Simulation summary

According to r2SCAN, a (001) slab of CrAl12 (Im-3) (3.7 Å thick film) has a mean density of states in a window of roughly ±0.2 eV centred on EF of 0.405 states/eV per atom, a spin polarization near the Fermi level of -23.30 % and a highest spin moment of any atom of 3.526 μB.

At the r2SCAN level, a (101) slab of La2Y4Sn3O2 (I4/mmm) (13.7 Å thick film) shows a mean density of states in a window of roughly ±0.2 eV centred on EF of 0.619 states/eV per atom.

According to r2SCAN, a (10-10) slab of Nb2CoNi3 (P63/mmc) (4.1 Å thick film) has a mean density of states in a window of roughly ±0.2 eV centred on EF of 0.799 states/eV per atom, a spin polarization near the Fermi level of -33.64 % and a highest spin moment of any atom of 1.669 μB.

According to r2SCAN, a (010) slab of IrAg2Zn8 (Immm) (10.1 Å thick film) (remark: doubtful) has a mean density of states in a window of roughly ±0.2 eV centred on EF of 0.298 states/eV per atom.

According to PBEsol, the (001) surface of Ba4PdAu (C2/c) (12.7 Å film) has a mean density of states in a window of roughly ±0.2 eV centred on EF of 0.865 states/eV per atom.

At the rev-vdW-DF2 level, a (0001) slab of SrCa8Pd6 (R-3) (12.0 Å thick film) shows a mean density of states in a window of roughly ±0.2 eV centred on EF of 0.461 states/eV per atom.

According to r2SCAN+D3(BJ)-ATM, a (0001) slab of Cu3Al (P63/mmc) (8.4 Å thick film) (remark: doubtful) has a mean density of states in a window of roughly ±0.2 eV centred on EF of 0.358 states/eV per atom.

At the HSE06 level, a (100) slab of BaZnIn3 (I4mm) (7.1 Å thick film) (remark: doubtful) shows a mean density of states in a window of roughly ±0.2 eV centred on EF of 0.566 states/eV per atom.

According to LDA (VWN), a (0001) slab of Ti2TaMo2 (R-3m) (13.9 Å thick film) has a mean density of states in a window of roughly ±0.2 eV centred on EF of 1.224 states/eV per atom.

At the PBEsol level, the (010) surface of WAs2 (C2/m) (6.6 Å film) shows a mean density of states in a window of roughly ±0.2 eV centred on EF of 0.562 states/eV per atom.

According to r2SCAN+SOC, a (100) slab of Zn2Ga2Al3 (C2/m) (22.8 Å thick film) has a mean density of states in a window of roughly ±0.2 eV centred on EF of 0.341 states/eV per atom.

According to HSE06, a (100) slab of Ti3Ru4Al (I4/mmm) (8.6 Å thick film) has a mean density of states in a window of roughly ±0.2 eV centred on EF of 0.405 states/eV per atom.